Calculated properties

PET-OMat-S (machine-learned potential) run on YPb3 in Pm-3m, (111) surface, 8.5 Å film finished: γ_surf = 0.3 J/m²